When the P21/c monoclinic phase of HfO<sub>2</sub> with Gd dopants on 6.25% of cation sites and Nb co-dopants on 6.25% (σ = 0, single SQS configuration, Hf<sub>28</sub>Gd<sub>2</sub>Nb<sub>2</sub>O<sub>64</sub>) is calculated with r2SCAN+rVV10, the ECN of Gd is 6.8, the mean bond length around Gd is 2.274 angstrom, the ECN of Hf is 6.7, the mean bond length around Hf is 2.127 angstrom, the ECN of Nb is 6.4 and the mean bond length around Nb is 2.043 angstrom. We ran rev-vdW-DF2//r2SCAN+rVV10 on the reaction N-H* + Hf(NO3)4 → N-Hf(NO3)3* + HNO3 on AlN(0001), with NH2 on three in four of the top Al atoms and NH3 on the rest (1.00 nm² cell) (remark: not checked against measurements; the polar slab has an unscreened field) and found that its reaction energy between isolated reactants and isolated products is -0.12 eV. When the aqueous cleavage of the Si-O bond of SiF2-O in the ring SiF2O(SiH2O)3 (a cluster model of SiO2) by water (helped by H3PO4) (3 further explicit waters, etchant at 1 mol/L, associative path) is calculated with r2SCAN-D4/SMD//B3LYP-D4 (remark: this method missed its lab check; the change with temperature is unreliable), the log10 of the Eyring rate constant per bond (s⁻¹) at 80 °C and 1 M etchant is 4.2 and the log10 of the Eyring rate constant per bond (s⁻¹) at 160 °C and 1 M etchant is 3.8. We ran r²SCAN on fcc Rh symmetric tilt Σ5 (210)/[001] GB with Mg solute (one Rh atom replaced by solute per 0.81 nm² of GB, 1.9 Å from the boundary plane) (remark: this method missed its lab check) and found that its segregation energy relative to a substitutional site in bulk Rh (negative = favorable segregation) is -0.28 eV. We ran rev-vdW-DF2//r2SCAN+rVV10 on the etch step (*Si)2(*SiH)SiH + Cl2(g) → (*Si)2SiHCl + *SiHCl (Cl2 breaking the Si-Si dimer bond) on H-terminated Si(100)-(2×1), one H per dimer atom (surface unit cell of 1.18 nm²) (remark: not checked against measurements) and found that its pre-reaction adsorption energy, negative for a bound state is -0.20 eV and its ΔE<sub>rxn</sub> (separated reactants → product) is -3.24 eV. When the gas-phase reaction SrCl2 → SrCl + Cl is calculated with a collision-limit estimate on r2SCAN-D4//PBE0-D3(BJ) (remark: not checked against measurements), the log₁₀ of the upper-bound high-pressure-limit rate coefficient in s⁻¹ at 200 °C is -36.9, the log₁₀ of the upper-bound high-pressure-limit rate coefficient in s⁻¹ at 300 °C is -27.7 and the log₁₀ of the upper-bound high-pressure-limit rate coefficient in s⁻¹ at 400 °C is -21.3. We ran ωB97M-V//ωB97X-D3(BJ) on gaseous GaEt2Cl (name: chlorodiethylgallium) and found that its change in cation energy upon geometry optimization from the neutral structure is -0.66 eV. We ran rev-vdW-DF2 on surface-bound WF on silicon-terminated tetragonal WSi<sub>2</sub>(112) (remark: this method missed its lab check) and found that its formation energy w.r.t. W(s) + HF(g) + H<sub>2</sub>(g) is -0.80 eV. We ran transition-state theory on HSE06-D3(BJ)//r2SCAN+rVV10 on the reaction Mo(cht)(CO)3 → Mo(cht)(CO)2* + CO (Mo(cht)(CO)3 = tricarbonyl(cycloheptatriene)molybdenum) at a full inhibitor layer of acetic acid (bound by AcOH + OH* → C2H3O2* + H2O; 3.4 per nm²), less one molecule per cell, on a-SiO<sub>2</sub> with a surface OH coverage of 4.1 per nm² (in-plane cell area 1.45 nm², pressure of the gas 10 Pa) (remark: not checked against measurements; from a constrained structure, not a true saddle; one patch of a glass that a learned potential made; the slab has a lower form; with estimated vibrations) and found that its common logarithm of the net per-site reaction rate in s⁻¹ at 150 °C, competition from other reactions ignored is -19.7, its common logarithm of the net per-site reaction rate in s⁻¹ at 250 °C, competition from other reactions ignored is -16.1 and its common logarithm of the net per-site reaction rate in s⁻¹ at 350 °C, competition from other reactions ignored is -13.7. When an In atom (bonded to 6 O; 3.66 Å from the defect) at an O vacancy holding one H (charge +1; as H on metal; the missing O was bonded to 2 Ga and 1 Zn; nearest metals Zn at 2.2 Å, Ga at 2.2 Å, Ga at 2.4 Å, Zn at 2.8 Å and Ga at 3.2 Å) in amorphous InGaZnO4 is calculated with r²SCAN (remark: such values missed their lab check, which had only other elements; a learned potential made the glass), the ¹¹⁵In quadrupole coupling C_Q (eQV_zz/h) is 198 MHz and the asymmetry parameter η of the electric field gradient tensor is 0.58. When a Ga atom (bonded to 4 O; 3.45 Å from the defect) at an O vacancy (charge +2; the missing O was bonded to 3 Ga and 1 Zn; nearest metals Ga at 1.9 Å, Zn at 2.4 Å, Ga at 2.4 Å, Ga at 2.5 Å and Ga at 3.2 Å) in a-Ga-Zn-O (cation ratio Ga:Zn = 5:1) is calculated with r²SCAN (remark: not checked against measurements; a learned potential made the glass; without the cell's charged background, about 0.2 eV higher per unit of positive charge; with the core hole its sign may differ), the Ga 1s BE shift (initial state only) vs. mean Ga BE of the defect-free film is 0.28 eV and the initial-state Ga 1s core-level binding energy shift relative to the same atom in the defect-free structure is 0.89 eV. We ran r²SCAN on the (221) twin boundary in monoclinic HfO2 (remark: not checked against measurements) and found that its γ<sub>GB</sub> is 1.711 J/m² and its volume expansion per unit grain boundary area is 0.28 angstrom. When 2H-WSe2 (P63/mmc) with V on 3.12% of the W sites (5.0×10²⁰ cm⁻³) (bulk layered crystal, periodic array of neutral dopants, at the undoped r2SCAN+rVV10 lattice, no spin-orbit coupling) is calculated with TASK on r2SCAN+rVV10 geometries (remark: not checked against measurements), the rigid-band Fermi energy measured downward from the valence band edge of the dopant-free host at matched hole density is 0.265 eV and the density of states at E<sub>F</sub> with the host bands unperturbed and E<sub>F</sub> shifted to give the same hole concentration is 4.3e+21 per eV per cm³. We ran rev-vdW-DF2 on CoCp2 adsorbed on bare NiAl(110) (coverage 1.08 per nm², intact) (remark: the same calculation in r2SCAN+rVV10 missed its lab check) and found that its adsorption energy (negative if bound) is -1.04 eV. When pyridine adsorbed on native oxide of molybdenum, modeled as amorphous MoO<sub>3</sub> with 4.1 OH per nm² (1.46 nm² surface unit cell) is calculated with r2SCAN+rVV10 (remark: one patch of a glass that a learned potential made), the supercell dipole moment change due to adsorption, positive when the positive end points to the vacuum is 0.74 e Å, the zero-point energy correction to the adsorption energy is 0.08 eV and the harmonic adsorption entropy at 250 °C and 1 bar is -177 J/(mol K). We ran r2SCAN+rVV10 on a t-ZrO<sub>2</sub> (112) slab in vacuum (P42/nmc, 8 cation layers) (indexing cell 3.6 Å × 3.6 Å × 5.2 Å, H<sub>2</sub>O uptake of 3 per 37 Å² per side) (remark: not checked against measurements; it may have no barrier to the lower form; some molecules are loosely bound and turn easily; sensitive to the arrangement of H; only metastable; the k-mesh can miss a band edge) and found that its E<sub>vac</sub> − E<sub>CBM</sub>(bulk) averaged over both faces is 2.65 eV.